Simulation summary

[rev-vdW-DF2] AlN(10-10), with one F on each top Al and one H on each top N, band of the Al-F stretch of F bonded to Al (one mode per cell), 0.9 nm² cell (remark: not checked against measurements): infrared intensity per cell for polarization perpendicular to the surface = 190 km/mol
[optB88-vdW//r2SCAN+rVV10] OH-terminated amorphous SiO2 (4.1 OH nm⁻²), MoCl5 adsorbed on a full inhibitor layer of methanesulfonic acid (bound by MeSO3H + OH* → CH3SO3* + H2O; 3.4 per nm²), simulation cell cross-section 1.45 nm² (remark: not checked against measurements; one patch of a glass that a learned potential made; the slab has a lower form): ΔE_ads for the molecularly adsorbed state (negative = stable) = -0.82 eV
[PBE0-D3(BJ)//ωB97X-D3(BJ)] PdF4 → PdF3 + F (gas phase) (remark: not checked against measurements): 0 K bond dissociation energy = 1.63 eV
[B2GP-PLYP-D3(BJ)//ωB97X-D3(BJ)] electron ionization of gaseous SnH2(OH2) with neutral loss of SnH2 to leave H2O⁺ and 2 free electrons (remark: not checked against measurements): thermodynamic threshold energy at 0 K = 12.94 eV
[HSE06 hybrid DFT] anatase TiO2 [I41/amd], Fe on Ti's site, charge +2, spin 2, about Cs symmetry, nucleus: Ti with 6 O at 1.89 to 2.03 Å, 3.02 Å from the atom with the most spin (remark: hardly checked against measurements for such a metal; a lower, rearranged state exists): ⁴⁷Ti Fermi contact term a_iso = -1.39 MHz, A_dip(⁴⁷Ti) (A∥ = A_iso + 2A_dip) = -0.23 MHz
[a mean-field microkinetic model on r2SCAN+rVV10//rev-vdW-DF2 (worse than guessing on published processes)] thermal ALD of CoSi2 on Si-terminated CoSi2(111) from Co(Me-amd)2, then SiH4, doses: 10 Pa for 2 s then 100 Pa for 10 s, with 5 s purges, Me-amd: N,N'-dimethylacetamidinate (remark: this model missed its lab check; growth from the precursor alone may be false; the precursor already loosens a ligand as it lands; the model has no sink for the precursor's carbon, so any that stays limits growth; the precursor may be bound too weakly, as this method favours another spin; unlimited, CVD-like growth from an endless supply of gas, with solid C favoured): net Co deposition per ALD cycle at 400 °C = 4000 atoms/nm², net Si deposition per ALD cycle at 400 °C = 8100 atoms/nm²
[r2SCAN meta-GGA] In-Zn-O in the amorphous phase (In:Zn at. ratio 1:5), O atom (bonded to 4 Zn; 3.20 Å from the defect) at an O vacancy (charge +2; the missing O was bonded to 4 Zn; nearest metals Zn at 1.9 Å, Zn at 2.3 Å, Zn at 2.3 Å, Zn at 2.6 Å and Zn at 3.1 Å) (remark: not checked against measurements; a learned potential made the glass; without the cell's charged background, about 0.2 eV higher per unit of positive charge; with the core hole its sign may differ): initial-state chemical shift of the O 1s binding energy from its mean in the defect-free film = 0.17 eV, O 1s binding energy shift in the initial-state approximation, relative to the same atom without the defect = 0.38 eV
[ωB97M-V//ωB97X-D3(BJ)] gaseous SiMe2(NMe2)2, name: bis(dimethylamino)dimethylsilane: N 2p contribution to the orbital from which the electron is removed in vertical ionisation = 68 %, H 1s contribution to the orbital from which the electron is removed in vertical ionisation = 17 %, C 2p contribution to the orbital from which the electron is removed in vertical ionisation = 10 %, r_rms of the orbital vacated on vertical ionisation = 1.8 Å
[detailed balance with unit sticking on r2SCAN+rVV10//rev-vdW-DF2] HCHO adsorbed on Pt(111) (remark: the same calculation in rev-vdW-DF2 missed its lab check on binding energies): log10 k_des (s⁻¹) at 200 °C = 7.2, log10 k_des (s⁻¹) at 300 °C = 9.0, log10 k_des (s⁻¹) at 400 °C = 10.1
[LAK on r2SCAN geometries] GaAs (F-43m) with Be on 1.56% of the Ga sites (3.4×10²⁰ cm⁻³), periodic array of neutral dopants, at the undoped r2SCAN lattice, no spin-orbit coupling (remark: not checked against measurements): number of free holes per dopant atom = 1
[DFT (PBEsol)] La_Al substitutional defect in an Mo(110)/amorphous Al2O3/Mo(110) metal-insulator-metal stack, 2.7 Å from the outermost electrode plane at interface 1, site bonded to 4 O, 8.9×10¹³ cm⁻² (remark: one site in one model; includes a wider rearrangement of the stack; not checked against measurements): formation energy at the electrode's Fermi level (against double hcp La and fcc Al) = -0.90 eV
[r2SCAN meta-GGA] ZnO (wurtzite), Na content 4.17% and Al content 4.17% of cation sites, cell and ions relaxed to zero stress, one Zn44Na2Al2O48 SQS cell, single ferroelectric domain (remark: not checked against measurements): stiffness coefficient C11 = 203 GPa, stiffness coefficient C12 = 123 GPa, stiffness coefficient C13 = 108 GPa, stiffness coefficient C33 = 211 GPa, stiffness coefficient C44 = 38 GPa